Calculated properties

- regular near-interface Ge-Ge bond in a nitrided-GeO2/Ge(001) stack, 1.1 Å into the Ge from interface 2, total charge 0, reaction: among the atoms of Ge-Ge + HF, a step that breaks Ge-Ge and F-H and forms Ge-H, Ge-H and Ge-F: DFT-HSE06 (remark: one path at one site in one model; not checked against measurements) reaction energy 0.76 eV
- the reaction CHCC* → CH* + C2* on Mo(110): RPBE//rev-vdW-DF2 activation energy from the adsorbed reactant 0.48 eV
- monoclinic hafnium oxide, As dopant on a Hf site (AsHf), μ_tot(q = +1) = 0 μB, μ_tot(q = 0) = 1 μB: DFT-r2SCAN (remark: one charge is never the lowest (negative U); from an extrapolated curve; such barriers missed their lab check, and real ones can be far lower) classical electron trapping barrier from configuration-coordinate potential energy curves, defect charge +1 before capture 0.09 eV
- H transfer to the surface, AlH3(N(CH3)3)* → AlH2(N(CH3)3)* + H*, on Ru(0001): harmonic transition-state theory on optB88-vdW//rev-vdW-DF2 (remark: the same calculation in rev-vdW-DF2 missed its lab check on barriers; it probably has a faster way to split) log₁₀ of the forward rate constant k_f (s⁻¹) at 200 °C 12.8, log₁₀ of the forward rate constant k_f (s⁻¹) at 300 °C 12.9, log₁₀ of the forward rate constant k_f (s⁻¹) at 400 °C 13.1, log₁₀(k_−1/s⁻¹), reverse step, per site with θ = 1 for each reacting adsorbate, T = 300 °C 12.8, log10 of the reaction probability per gas-surface collision at 300 °C 0.0
- zinc oxide, Se dopant on an O site (SeO), with 1 × 10²⁰ cm⁻³ of charge-neutral defects: PBEsol (partly with r2SCAN force constants) + T-matrix and Boltzmann transport (remark: the same calculation in r2SCAN missed its lab check) ⟨τ_ph-def⁻¹⟩ at 1.5 THz (IFC perturbation only) 2.9 ns⁻¹, ⟨τ_ph-def⁻¹⟩ at 2 THz (IFC perturbation only) 22 ns⁻¹, ⟨τ_ph-def⁻¹⟩ at 3 THz (IFC perturbation only) 42 ns⁻¹, ⟨τ_ph-def⁻¹⟩ at 4 THz (IFC perturbation only) 37 ns⁻¹
- amorphous InGaZnO4 of low density (5.24 g/cm³), In atom (bonded to 6 O at 2.07 to 2.65 Å), defect-free, quenched sample 6: HSE06 on r2SCAN geometries (remark: such values missed their lab check, which had only other elements; a learned potential made the glass) C_Q(¹¹⁵In) 313 MHz
- bare α-Al2O3(0001), reaction Al* + CH3COOH(g) → Al(CH3COO)* + H* (on O) at a top Al atom (originally bonded to 3 O), 1.37 nm² cell: RPBE//r2SCAN+rVV10 (remark: not checked against measurements) reaction energy of ligand uptake -1.63 eV
- SiF4 on the Co/Si-terminated (100) surface of CoSi: rev-vdW-DF2 (remark: this method missed its lab check on binding energies) adsorption free energy in the harmonic approximation at 200 °C and 10 Pa 0.84 eV, adsorption free energy in the harmonic approximation at 300 °C and 10 Pa 1.05 eV, adsorption free energy in the harmonic approximation at 400 °C and 10 Pa 1.25 eV
- cleavage of the Si–O bond in the Ti silicate model cluster Si(OH)3-OTi(OH)3 by aqueous HF in the presence of H3O⁺, extra explicit H2O: 3, etchant: 1 mol/L, preassociated, mechanism: associative, path: alternative to lowest found: PBE0-D3(BJ)/SMD//B3LYP-D4 (remark: this method missed its lab check; the metal has fewer neighbors than in many solids, so may react far more easily than its film; the metal may hold too few waters; forms with a further bridge, which can be much lower, were left out) Δ‡G at 25 °C (greatest increase from the reactants or any preceding local minimum) 41.8 kJ/mol
- an isolated pair of neutral Rh atoms, lowest electronic state found, relative to the separate atoms: scalar-relativistic ωB97M-V (remark: not checked against measurements) energy relative to the separated atoms at R = 0.8 Å 550.3 eV, energy relative to the separated atoms at R = 0.9 Å 321.4 eV, energy relative to the separated atoms at R = 1 Å 192.2 eV, energy relative to the separated atoms at R = 1.1 Å 116.5 eV, energy relative to the separated atoms at R = 1.2 Å 71.07 eV, energy relative to the separated atoms at R = 1.3 Å 43.30 eV
- gas-phase DI process e⁻ + Mo(CF3)Cl5 → 2e⁻ + MoCl5⁺ + CF3: B2GP-PLYP-D3(BJ)//ωB97X-D3(BJ) (remark: not checked against measurements) 0 K thermochemical limit for the reaction 9.48 eV
- reaction 49/6 NiAl(s) + Ni(tmeda)Cl2(g) → 11/6 Ni5Al3(s) + 2/3 AlCl3(s) + 2 AlN(s) + 2 C(s) + 4 CH4(g), tmeda: tetramethylethylenediamine: rev-vdW-DF2 (remark: this method missed its lab check, putting depositions too far uphill) ZPE-uncorrected reaction energy (electronic energies only) -8.10 eV, reaction free energy at 200 °C with each gas at 1 bar -10.18 eV, reaction free energy at 300 °C with each gas at 1 bar -10.52 eV, reaction free energy at 400 °C with each gas at 1 bar -10.87 eV
- gas-phase dissociation SnHEt⁻ → SnH⁻ + C2H5: ωB97M-V//ωB97X-D3(BJ) (remark: not checked against measurements) ΔE of dissociation at 0 K 1.97 eV
- Be-substituted polar orthorhombic HfO2 with Be on 9.38% of cation sites and 4.69% of the O sites vacant to compensate it, zero stress, one Hf29Be3O61 SQS supercell, coherent switching, oxygen moving across the cation planes, Pbcm pathway: DFT (LDA) (remark: not checked against measurements; the polar phase is strongly distorted; a more distorted form of the stress-free polar phase is lower; includes an atom's hop to another site) ferroelectric switching energy barrier 133.1 meV per formula unit, energy offset of the reversed-polarization state from the starting state, without dopant migration 20.8 meV per formula unit, spontaneous polarisation along c, taken as half the switched charge 74.7 μC cm⁻²
- gas-phase dipolar dissociation e⁻ + WCl5(AsH3) → WCl5⁻ + AsH3⁺ + e⁻: r2SCAN-D4//ωB97X-D3(BJ) (remark: not checked against measurements) 0 K thermochemical limit for the reaction 7.05 eV
- clean silicon (001) surface with a 2×1 reconstruction, reaction GeH4(g) → GeH3* + H* (dissociative adsorption; GeH3 goes to the Ge atom and H to the Si atom) at neighbouring atoms of two dimers in one row (bare Si and bare Ge), periodic surface cell, 2.36 nm²: rev-vdW-DF2//r2SCAN+rVV10 (remark: not checked against measurements; a state with two lone dangling bonds may have a lower, spin-polarized form) E(product) − E(separated reactants) -1.49 eV
- h-BN-like GaN with 8.33% Gd substitution on the cation sublattice, layers constrained to be planar, in-plane lattice fixed to that of wurtzite (0001) at -3% biaxial strain, one Ga44Gd4N48 special quasirandom structure: DFT-PBEsol (remark: not checked against measurements) a-axis lattice constant 3.142 Å, c-axis lattice parameter 6.076 Å
- platinum [Fm-3m], substitutional Zn on the Pt site at the 1/2⟨110⟩ 60° dislocation, 1/2⟨110⟩(111) slip system, dislocation line along ⟨110⟩, one defect every 8.3 Å along the dislocation: DFT-PBEsol bulk value of the shortest Zn bond length 2.73 Å, q_Löwdin(Zn), bulk 1.01 e
- β-Ta2H [C222]: rev-vdW-DF2 (remark: not checked against measurements) formation enthalpy -0.15 eV atom⁻¹ [experimental value: Ta2H (phase not stated): formation enthalpy -32.6 kJ/mol, or -0.113 eV/atom (single crystal, 298 K)]
- gaseous MnCl(CO)3, name: tricarbonylchloromanganese: B2GP-PLYP-D3(BJ)//ωB97X-D3(BJ) (remark: not checked against measurements) IP_ad 7.71 eV
- otherwise adsorbate-free Si0.75Ge0.25(001) 2×1 surface, epitaxially strained to Si (−1.0%), reaction H* + H* → H2(g) (recombinative desorption) at neighbouring atoms of two dimers in one row (Ge-H and Ge-H), periodic surface cell, 2.36 nm²: transition-state theory on rev-vdW-DF2//r2SCAN+rVV10 (remark: r2SCAN+rVV10 missed its lab check on barriers; one random arrangement of the alloy) log₁₀ of the first-order rate constant for barrier crossing at 400 °C, in s⁻¹ 4.8, log₁₀ of the first-order rate constant for barrier crossing at 600 °C, in s⁻¹ 6.8, log₁₀ of the first-order rate constant for barrier crossing at 800 °C, in s⁻¹ 8.0, log₁₀ of the first-order rate constant for barrier crossing at 1000 °C, in s⁻¹ 8.9
- low quartz (silica), vacancy-N pair (VO–NO), charge -1, atom: O with 2 Si at 1.61 to 1.67 Å, 2.5 Å from the defect: HSE06 ΔSCF on r2SCAN geometries (remark: such values missed their lab check) O 1s core-electron binding energy shift (ΔCEBE) relative to the pristine lattice -1.71 eV
- bare Rh(111) surface, Co atom (bonded to 5 C; one of 2 alike) of intact adsorbed dicobalt hexacarbonyl tert-butylacetylene, areal coverage of 1.01 per square nanometer: RPBE ΔSCF on r2SCAN+rVV10 geometries (remark: not checked against measurements; at best metastable, as a reacted form is lower; less sure for a transition metal in a compound) core-level Co 2p3/2 binding-energy shift (relative to Co bonded to 5 C and Co in gaseous CCTBA, after adding the adsorbate-free surface's work function) -2.23 eV
- amorphous indium-gallium oxide (1:5 In:Ga), Ga atom (bonded to 4 O; 3.71 Å from the defect) at an O vacancy holding one H (charge +1; as H on metal; the missing O was bonded to 1 In and 2 Ga; nearest metals Ga at 1.8 Å, In at 2.2 Å, Ga at 2.3 Å, Ga at 3.4 Å and Ga at 3.7 Å): LAK on r2SCAN geometries (remark: such values missed their lab check; a learned potential made the glass) nuclear quadrupole coupling constant C_Q of ⁷¹Ga 23.1 MHz
- interstitial hydrogen in amorphous indium zinc oxide (In:Zn = 1:5), mean of the values at the individual sites: HISS + transition-state theory with r2SCAN prefactors (remark: a learned potential made the glass; not checked against measurements; only 9 of 24 sites gave a value; a larger cell would probably lower r2SCAN's barrier at most sites) log10 k_hop(100 °C) in s⁻¹, minimum-E_a transfer of H from a metal cation to a lattice oxygen giving OH, charge state -1 -3.5, log10 k_hop(250 °C) in s⁻¹, minimum-E_a transfer of H from a metal cation to a lattice oxygen giving OH, charge state -1 1.2, log10 k_hop(400 °C) in s⁻¹, minimum-E_a transfer of H from a metal cation to a lattice oxygen giving OH, charge state -1 3.9
- crystalline InGaZnO4 (R3m) at a substitutional Zr doping level of 1.4×10²¹/cm³ (Zn-site fraction 11.1%), non-SOC calculation, crystal with distinct Ga and Zn layers, ordered array of charge-neutral dopants, undoped lattice constants from r2SCAN: HSE06 on r2SCAN geometries (remark: this method missed its lab check) theoretical band-gap change ΔE_g for jellium electron doping of the pure host to the same carrier concentration -0.200 eV, absorption-edge upshift ΔE (undoped host + jellium, same electron concentration n) 1.808 eV, optical mass m_opt with the donors replaced by host atoms and jellium at the same free-electron count 0.593 mₑ, unscreened ħω_p (undoped host, same electron count, jellium background) 2.52 eV
- gaseous InCl(NH3)⁻, doublet, in loosely held pieces, anion of: amminechloroindium: ωB97X-D3(BJ) vibrational zero-point energy 1.007 eV, harmonic frequency of the softest vibrational mode 72 cm^-1, ω_max (harmonic) 3601 cm^-1
- dual cation-doped m-Hf0.5Zr0.5O2 (P21/c) with Al on 6.25% and Ga on 6.25% of cation sites and charge-compensating vacancies on 3.12% of O sites, zero pressure, one Hf14Zr14Al2Ga2O62 SQS: r2SCAN+rVV10 effective coordination number of aluminum 5.1, d_mean(Al), bond length 1.907 Å, effective coordination number of hafnium 6.6, d_mean(Hf), bond length 2.118 Å, effective coordination number of zirconium 6.4, d_mean(Zr), bond length 2.123 Å
- homogeneous gas-phase protolytic reaction between Si(CH3)4 and HCl producing SiCl(CH3)3 and CH4: ωB97X-D3(BJ) activation entropy at 298 K and 1 bar relative to the separated reactants on the singlet surface -131.4 J/(mol K), vibrational zero-point component of Δ‡H on the singlet PES referenced to the separated reactants 9.3 kJ/mol
- (0001) surface of β-Si3N4 bearing 6.0 OH and 6.0 NH per nm², after 2.0 OH per nm² were replaced by F, reaction OH(surface) + 1/2 F2(g) → F(surface) + 1/2 O2(g) + 1/2 H2(g), 1.50 nm^2 surface supercell: r2SCAN+rVV10 (remark: not checked against measurements; the starting surface has a lower form) avg. reaction energy, zero to current coverage -0.73 eV
- ZrO2, tetragonal, S.G. P42/nmc, coherent with the (101) plane of the polar phase at +2% biaxial strain, in its own most stable orientation: r2SCAN+rVV10 cell volume normalized per cation site 34.25 Å^3, (σ_xx + σ_yy)/2 with z along the plane normal, tensile positive 4.5 GPa
- gallium nitride [P6_3mc], glide on (0001) with slip vector 1/3[1-100], glide-set plane: LDA on r2SCAN geometries (remark: not checked against measurements) unstable stacking fault energy γ_usf with relaxation only normal to the slip plane 1952 mJ/m², GSFE at full slip (normal relaxation only) 40.4 mJ/m²